YSc4Pd5 [P4/mmm] | hybrid DFT (HSE06) | calculated band gap 0.00 eV
Ga2BAs3 [I-4m2], (100) surface, 5.6 Å film | HISS | calculated band gap 0.00 eV
Sr3CaN2H2 [R-3m] | DFT (PBEsol) | calculated band gap 1.18 eV
tetragonal Co-Ni-Al compound CoNi2Al2(001) surface [I4/mmm], film 7.2 angstroms in thickness | r2SCAN+rVV10 | calculated band gap 0.00 eV
monoclinic Ca3Ga2Ge4 (calcium gallium germanide) [C2/m] | HISS | calculated band gap 0.00 eV
rhombohedral HfTeHI [R3m], two-dimensional (2D) nanosheet, 2-layer | HISS+SOC | calculated band gap 1.13 eV
monoclinic ordered MgGeP1.5Sb0.5 [C2] | revPBE0 | calculated band gap 2.32 eV
trigonal Ca2MgO3 (calcium magnesium oxide) [P-3m1] | r2SCAN+D3(BJ) | calculated band gap 4.59 eV
W2Se3Te [Pm], sheet, 1 layer | r2SCAN+rVV10 (remark: doubtful: the gap is so narrow that the bands may be crossed or inverted) | calculated band gap 0.14 eV
trigonal Y-Pd-Zn compound Y3Pd2Zn(10-10) surface [P-3m1], film 12.8 angstroms in thickness | AM05 | calculated band gap 0.00 eV
hexagonal Ti2Co3Ge (titanium cobalt germanide) [P63/mmc], (10-10) surface plane, film 8.3 angstroms in thickness | HISS | calculated band gap 0.00 eV
tetragonal aluminum antimonide(100) surface [P42/mnm], film 11.2 angstroms in thickness | HISS+SOC | calculated band gap 0.77 eV; vs measured: bulk AlSb (F-43m): band gap = 1.65 eV (indirect)